The reaction Ru(chd)(CO)3 → Ru(chd)(CO)2* + CO* (Ru(chd)(CO)3 = tricarbonyl(1,3-cyclohexadiene)ruthenium) at a full inhibitor layer of (dimethylamino)trimethylsilane (bound by SiMe3(NMe2) → SiC5H14N* + ½ H2; 1.9 per nm²), less one molecule per cell, on bare Ru(0001) (1.57 nm² cell) was studied in r²SCAN+rVV10 (remark: the inhibitors move aside, over an unknown barrier), where its Bader charge of the reacting C atom at the transition state equals 0.70 e.